Calculated properties

At the the Boltzmann equation for a metal (r2SCAN, scaled by Ziman's formula, with PBEsol's spin-orbit correction) level, NbPtSi [Pnma] shows a phonon-limited resistivity at 77 K from the Ziman formula (r2SCAN, including any spin-orbit correction) of 22.77 μΩ·cm.
According to r2SCAN+U, monoclinic MnZnSi2O6(110) surface [P2_1/c] has a surface energy σ of 0.9 J/m².
According to DFT-r2SCAN, tetragonal BiCa2F [P4/nmm] has a ρ of 4.92 g/cm3, a ΔE vs. competing phases of 283 meV atom⁻¹ and an atomization energy per atom of 3.81 eV/atom.
At the phonons at Γ and the response to a field (r2SCAN) level, rhombohedral ordered Mg0.5Hg0.5Te [R3m] shows an AMSET input static dielectric constant ε_0 of 13.6 and an effective polar optical phonon energy of 15 meV.
At the DFT-r2SCAN level, hexagonal VAgS2 [P6_3/mmc] shows a net magnetic moment μ of 0.0 μB per atom.
At the HSEsol level, tetragonal CdTl2GeTe4 [I-42m] shows a ΔH_f of -0.3 eV/atom.
At the DFT-r2SCAN level, orthorhombic GaMgF5(101) surface [C222_1] shows a surface energy σ of 0.8 J/m².
At the DFT-HSE06 level, tetragonal Bi3O2S3 [I4/mmm] shows a calculated band gap E_g of 0.8 eV.
According to DFT-HSE06, CdSe [P63mc] has a κ_L along a at 300 K (HSE06, BTE) of 7.61 W/(m·K), a phononic thermal conductivity κ_ph parallel to the crystallographic b axis at 300 K from the BTE at the HSE06 level of 7.61 W/(m·K), a κ_L,c (300 K, BTE, HSE06) of 6.37 W/(m·K), a Λ_50 at 300 K (phonon BTE, HSE06) of 215.9 nm, a directionally averaged lattice thermal conductivity κ_L of the isotopically pure crystal at 300 K from the HSE06 phonon BTE of 7.33 W/(m·K) and a 4-phonon scattering normalised by total scattering for heat-transporting modes at 300 K (phonon Boltzmann equation, HSE06 hybrid DFT) of 30.4 %. In the lab, CdSe (hexagonal, P63mc) shows a thermal conductivity of 6.9 W/(m K) (single crystal, along c). In the lab, CdSe (hexagonal, point group 6mm, P63mc) shows a thermal conductivity of 6.2 W/(m K) (single crystal, in the basal plane, 293 K).
At the DFT-r2SCAN level, BaMg2O3 [C2/m] shows a ρ of 4.12 g/cm3, a ΔE vs. competing phases of 156 meV atom⁻¹ and an atomization energy per atom of 5.08 eV/atom.
According to DFT-r2SCAN, orthorhombic Ga2Sc5O2(011) surface [Imma] has a surface energy σ of 1.2 J/m².
According to DFT-r2SCAN, tetragonal Tl9Hg2Cs [I4_1/amd] has a ρ of 10.22 g/cm3, a ΔE vs. competing phases of 19 meV atom⁻¹, an atomization energy per atom of 1.76 eV/atom and an electronic DOS g(E_F) of 0.55 per eV per atom.